PBE0@PBE gives the (100) surface of InAlO3 in C2/m (6.3 Å film) a computed smallest direct gap of 4.994 eV. GLLB-SC predicts that ordered Al0.5Ga0.5N in P3m1 has a computed smallest direct gap of 4.576 eV.